Calculated properties

compound, space group, case, method, result, expt.
CsAlH2, Cmcm, -, GW (G₀W₀@HSE06), calculated smallest valence-to-conduction band gap at the same k-point 2.174 eV, -
MgSnF6, Fm-3m, at 4 GPa, HSE06, calculated smallest valence-to-conduction band gap at the same k-point 7.855 eV, -
ZrTi3S8, R-3m, -, HSE06, calculated smallest valence-to-conduction band gap at the same k-point 0.415 eV, -
Cd2Zn3S2Se3, Imm2, -, HSE06, calculated smallest valence-to-conduction band gap at the same k-point 2.000 eV, -
KAsTe2, R3m, -, DD-r2SCANH, calculated smallest valence-to-conduction band gap at the same k-point 1.587 eV, -
AlBN2, Cm, at 3 GPa, mTASK, calculated smallest valence-to-conduction band gap at the same k-point 5.316 eV, -
Cs2SrF4, I4/mmm, -, DSH, calculated smallest valence-to-conduction band gap at the same k-point 11.39 eV, -
alpha-rhombohedral boron, -, -, MN15-L, calculated smallest valence-to-conduction band gap at the same k-point 1.984 eV, "B (amorphous): smallest direct gap = 1.38 eV (film, from spectral dependence of imaginary permittivity, optical constants)"
CaSnSe2, R-3m, cell parameters taken from SrSnSe2, evGW@r2SCAN, calculated smallest valence-to-conduction band gap at the same k-point 1.724 eV, -
MgZnSn2As4, I-4, -, LC-ωPBE, calculated smallest valence-to-conduction band gap at the same k-point 5.477 eV, -
Ba2Cd4P2SbAs, I4mm, -, r2SCAN, calculated smallest valence-to-conduction band gap at the same k-point 0.613 eV, -
Al3P2As, P3m1, at 3 GPa, N12-SX, calculated smallest valence-to-conduction band gap at the same k-point 3.382 eV, -
InAlS3, R3c, under uniaxial strain of -1.5% in the [0001] direction, DSH, calculated smallest valence-to-conduction band gap at the same k-point 3.021 eV, -
CaGe2O5, P-1, biaxially strained by +2% in the (100) plane, r2SCAN, calculated smallest valence-to-conduction band gap at the same k-point 3.147 eV, -
ScGaAlN3, I4mm, under uniaxial strain of +1.6% in the [001] direction, PBE0, calculated smallest valence-to-conduction band gap at the same k-point 2.760 eV, -
Cd3Zn5S6Se2, P3m1, -, r2SCAN, calculated smallest valence-to-conduction band gap at the same k-point 1.322 eV, -
ScYN2, P4/nmm, -, HSE06, calculated smallest valence-to-conduction band gap at the same k-point 1.035 eV; hole conductivity effective mass (directional harmonic mean) 0.357 m_e, -
AlSbSiS, P3m1, -, PBEsol+D3, calculated smallest valence-to-conduction band gap at the same k-point 0.726 eV, -
Sc4TiO8, C2/m, -, RS-DDH, calculated smallest valence-to-conduction band gap at the same k-point 5.106 eV, -
ScCuOSe, P4/nmm, -, DD-RSH-CAM, calculated smallest valence-to-conduction band gap at the same k-point 2.678 eV, -
NaBrF2, P63/mmc, at 12 GPa, HLE16, calculated smallest valence-to-conduction band gap at the same k-point 1.792 eV, -
LuGa2N3, Imm2, -, DD-PBE0, calculated smallest valence-to-conduction band gap at the same k-point 3.390 eV, -
LiGaSeS, I212121, -, r2SCAN+rVV10, calculated smallest valence-to-conduction band gap at the same k-point 3.122 eV, -
B4N2PAs, R3m, -, HSE06, calculated smallest valence-to-conduction band gap at the same k-point 1.599 eV, -